First-principles data

## In4SbAs3 (P-43m), dilute V solute
r2SCAN+rVV10 results
remark: it replaces In
enthalpy of dissolution per solute atom at saturation: 1.32 eV
misfit volume ΔV: -12.1 Å³ per solute atom
magnetic moment of the solute atom: 1.9 μB

## K2ThSeS2 (C2/m), Nb on Th's site
r2SCAN+rVV10 with HSE06 band edges results
(2+/+) thermodynamic transition level above the valence band edge: 0.37 eV
(2+/+) thermodynamic transition level below the conduction band edge: 3.29 eV
(+/0) thermodynamic transition level above the valence band edge: 1.94 eV
(+/0) thermodynamic transition level below the conduction band edge: 1.73 eV
(0/-) thermodynamic transition level above the valence band edge: 2.57 eV
(0/-) thermodynamic transition level below the conduction band edge: 1.09 eV

## Cu2InAlSe4 (I-4), Mg(Cu), growth environment most conducive to this defect, lattice site 2c (0, 0.5, 0.25)
r2SCAN with HSE06 band edges results
formation energy (charge +1, Fermi level at VBM): -0.45 eV
formation energy (charge 0, Fermi level at VBM): 1.00 eV

## barium zirconium oxide (I4/mcm), small electron polaron
DFT (r2SCAN) results
remark: no self-trapped carrier was found
polaron binding energy: 0.00 eV

## wurtzite aluminium nitride (P63mc), Co(i)
r2SCAN with HSE06 band edges results
remark: further charges may be stable
300 K emission peak width (FWHM) for capture of a VBM hole by the 0 charge state: 0.72 eV

## VTiO3 (C2/c), randomly substituted solid solution
r2SCAN+U results
E_f: -2.9 eV/atom

## Dion–Jacobson CsBa2Ta3O10, V(Ta)
DD-RSH-CAM results
(4-/5-) thermodynamic transition level above the valence band edge: 2.62 eV
(4-/5-) thermodynamic transition level below the conduction band edge: 2.12 eV

## Cu2HgO4 (I41/a), F(O)
hybrid DFT (HSE06) results
(+/0) thermodynamic transition level above the valence band edge: 0.75 eV
(+/0) thermodynamic transition level below the conduction band edge: 0.85 eV

## ZrNiBi (F-43m), dilute Mn solute
DFT (r2SCAN) results
remark: it replaces Bi; with a chemical potential of -0.38 eV for the replaced atom
solution energy relative to the elemental solute: -1.12 eV

## post-perovskite calcium iridate, isolated Cu impurity
DFT (r2SCAN) results
remark: it replaces Ir; with a chemical potential of -0.12 eV for the replaced atom
solution energy relative to the elemental solute: 0.78 eV

## Dy3GaS6 (Cmc21), (1 1 0) surface plane, top layer S, then Dy, from the bulk band edges
hybrid DFT (HSE06) results
remark: 4f levels left out
VBM depth below vacuum: 6.3 eV

## CaPtSn (Pnma), (100) surface, ending in Ca over Sn
DFT (r2SCAN) results
surface energy: 1.0 J/m²

## Sr3GaP3 (Cmce), (2 0 1) surface plane, top layer Sr, then P, Sr, P, Ga, Sr, P and Sr
r2SCAN+rVV10 results
directionally averaged tensile surface stress: 0.6 N/m

## LaAu3F12 (R-3c), (10-11) surface plane, top layer F, then F and F, from the bulk band edges
DFT (r2SCAN) results
CBM depth below vacuum: 6.5 eV

## MgHg4Te5 (I-4m2), (1 0 0) surface plane, top layer MgHg4Te5, then MgHg4Te5, from the bulk band edges
hybrid DFT (HSE06) results
VBM depth below vacuum: 5.4 eV

## plumbous oxide (Pbcm)
r2SCAN+rVV10 results
E_exf: 22.4 meV/Å²
exfoliation energy E_exf: 73 meV per atom
monolayer IP: 5.07 eV

## Sr2P2S6 (P21/c), O(S), at (0.09, 0.2, 0.94), Wyckoff 4e, for the growth condition that minimizes the defect's E_f
r2SCAN with HSE06 band edges results
remark: further charges may be stable
formation energy (charge 0, Fermi level at VBM): 0.45 eV

## Cd0.75Pb0.25S (P63mc), random alloy
hybrid DFT (HSE06) results
remark: The cell didn't keep the structure that is given, since its atoms moved up to 1.5 Å from their sites, so its values are those of a distorted form
calculated band gap with SOC: 2.06 eV

## Hf3Te2 (I4/mmm), isolated Si impurity
r2SCAN+rVV10 results
remark: it replaces Te
enthalpy of dissolution per solute atom at saturation: 2.33 eV
misfit volume ΔV: -3.2 Å³ per solute atom

## anti-ThCr2Si2-type La2BiO2, isolated Cu impurity
DFT (r2SCAN) results
remark: it replaces Bi; with a chemical potential of -1.52 eV for the replaced atom
solution energy relative to the elemental solute: 0.65 eV

## monoclinic ScOF (P21/c), (11-1) surface, ending in F over O
DFT (r2SCAN) results
occupied surface-state level above the bulk VBM: 0.11 eV
directionally averaged tensile surface stress: 2.4 N/m

## xenotime terbium(III) phosphate, V(O)
DD-RSH-CAM results
remark: further charges may be stable; 4f levels left out
(2+/0) thermodynamic transition level above the valence band edge: 4.57 eV
(2+/0) thermodynamic transition level below the conduction band edge: 5.43 eV
(0/-) thermodynamic transition level above the valence band edge: 8.40 eV
(0/-) thermodynamic transition level below the conduction band edge: 1.60 eV
(-/2-) thermodynamic transition level above the valence band edge: 8.53 eV
(-/2-) thermodynamic transition level below the conduction band edge: 1.46 eV

## Ca2Ge0.5Si0.5O4 (Pnma), random alloy
DFT (r2SCAN) results
E_f: -3.1 eV/atom

## (TaxRu1−x)2O5 (x = 0.625) (C2/c), randomly substituted solid solution
DFT (r2SCAN) results
average first-neighbour Ta–O interatomic distance: 2.00 Å
average first-neighbour Ru–O interatomic distance: 1.95 Å